At the DFT-PBE level, a (100) slab of AgCuAl intermetallic (with a thickness of about 8 Å) shows a work function Φ of 4.1 eV. At the DFT (LDA) level, orthorhombic tungsten molybdenum nitride W₃MoN₄ in Pmn2₁ shows a lattice parameter a of 5.685 Å, a b-axis lattice constant of 5.658 Å, a c-axis length of 4.902 Å, a mass density of 14.82 g/cm3, a ⟨dNN⟩ of 2.150 Å and a W–neighbour distance averaged over the 6 closest atoms of 2.161 Å. According to GFN1-xTB (tight binding), monoclinic Ge₃Sn₄Si in Cm has an average volume per atom of 29 Å³ per atom. At the DFT-PBEsol level, a (0001) slab of CO₂ (carbon dioxide) (with a thickness of about 8 Å) shows a computed band gap Eg of 5.3 eV. At the DFT-PBEsol level, the (11-20) trigonal indium gallium antimonide InGaSb₂ surface in P3m1 (film 6.7 angstroms in thickness) shows a specific surface energy of 0.4 J/m^2. According to DFT-PBE, the (11-20) trigonal iridium palladium nickel silicide IrPd₂NiSi₂ surface in P3m1 (film 4.0 angstroms in thickness) has a density of states within about 0.2 eV of the Fermi energy of 0.734 states/eV per atom. According to DFT (LDA), the point defect Cr_Mo in trigonal MoVS₂Se₂ in P3m1 (substituted fraction x = 1/4) has a density of states within about 0.4 eV of the Fermi energy of 0.393 states/eV per atom, a spin polarization around the Fermi energy of -7.95 %, a total magnetization of the cell of 1.537 μB and a largest local magnetic moment (spin contribution) of 0.358 μB. According to DFT-HSE06, monoclinic Sb₄Se₃STe₂ in Pm (remark: doubtful: it includes the strain energy of another functional's geometry) has an E_mix (ref. Sb₂Se₂Te and Sb₂S₂Te, both R-3m) of -1.314 meV per atom.